Simulation summary

Task: estimate the HSE06 result for substitutional C on the N site complexed with substitutional Si on the Al site in 2H-AlN (charge +1, spin 1/2, about Cs symmetry, nucleus: Al with 4 N at 1.88 to 1.93 Å, 4.81 Å from the atom with the most spin) (remark: the isotropic part lacks core polarization).
Answer: a_iso(²⁷Al) 3.32 MHz and b(²⁷Al) = (A∥ − A_iso)/2 1.55 MHz